First-principles data

Q: What does r2SCAN give for Ti3CoAl3Si2 (space group P-62m, No. 189)?
A: The average Bader volume of Ti is 10.9 Å³, the average Bader volume of Co is 25.4 Å³, the average Bader volume of Al is 7.5 Å³ and the average Bader volume of Si is 25.2 Å³.

Q: What does r2SCAN give for La3Mg3PdAu2 (space group P-62m, No. 189)?
A: The imaginary dielectric function ε_2 (interband only) at 3 eV is 6.6 and the imaginary dielectric function ε_2 (interband only) at 5 eV is 6.5.

Q: What does r2SCAN give for RbCON4H (space group P-1, No. 2)?
A: The electron effective mass m* along a direction tilted 9° from the reciprocal axis a* is 2.6 m_e, the electron effective mass at 2° from the b axis is 3.1 m_e and the effective electron mass at 11° to the ab-plane normal is 18 m_e.

Task: estimate the r2SCAN result for VIrP (space group Pnma, No. 62).
Answer: average Bader volume of V 9.9 Å³, average Bader volume of Ir 17.2 Å³ and average Bader volume of P 13.5 Å³

Task: estimate the r2SCAN+rVV10 shifted to the HSE06 gap result for C7H11NO5 (space group P-1, No. 2).
Answer: zero-frequency electronic refractive index 1.70, optical dielectric constant 2.89, 589 nm refractive index 1.74, optical birefringence (λ → ∞) 0.283, 589 nm birefringence 0.317 and ν_d 21

Q: What does r2SCAN give for Ti2ZnO (space group Cmcm, No. 63)?
A: The C11 is 268 GPa, the C12 is 93.2 GPa, the C13 is 84.2 GPa, the C22 is 254 GPa, the C23 is 102 GPa and the C33 is 358 GPa.

Task: estimate the r2SCAN result for NbNiIrAl (space group I-4m2).
Answer: average interband dielectric loss factor ε″ over the 800–2500 nm band 26

Task: estimate the r2SCAN+rVV10 result for TlBiHgTe3 (space group Cmcm, No. 63).
Answer: NN Hg–Te separation 2.81 Å, NN Bi–Te separation 3.16 Å and NN Tl–Te separation 3.44 Å

Task: estimate the r2SCAN result for Eu4MgTi3O12 (space group P-1, No. 2).
Answer: average Eu Bader charge 1.88 e, average Mg Bader charge 1.75 e, average Ti Bader charge 2.32 e and average O Bader charge -1.35 e

Q: What does r2SCAN give for Y2NiAuAl6 (space group P4mm)?
A: The ρλ figure of merit along the worst transport axis is 17.9 ×10⁻¹⁶ Ω m².

Q: What does r2SCAN+rVV10 give for C2H3ClOS (space group Pnma, No. 62)?
A: The electron band mass is 6.70 m_e.

Q: What does r2SCAN give for SrPd4Ga8 (space group I4/mmm, No. 139)?
A: The nearest-neighbour Ga–Ga distance is 2.61 Å, the NN Pd–Ga separation is 2.62 Å and the NN Sr–Ga separation is 3.13 Å.

Task: estimate the HSE06 result for MgRh2SnO6 (space group R3, No. 146).
Answer: computed band gap 3.05 eV

Task: estimate the r2SCAN+U result for Ra3Fe2CmO9 (space group P-3m1, No. 164).
Answer: cell volume per atom 14.3 Å³/atom

Q: What does r2SCAN shifted to the HSE06 gap give for RbLi6BiO6 (space group R-3m, No. 166)?
A: The zero-frequency electronic refractive index is 1.85, the optical dielectric constant is 3.42, the 589 nm refractive index is 1.90, the optical birefringence (λ → ∞) is 0.043, the 589 nm birefringence is 0.041 and the ν_d is 21.

Task: estimate the r2SCAN shifted to the HSE06 gap result for Zn2Ti3O8 (space group C2/m).
Answer: zero-frequency electronic refractive index 2.18, optical dielectric constant 4.77, 589 nm refractive index 2.26, optical birefringence (λ → ∞) 0.199, 589 nm birefringence 0.223 and ν_d 22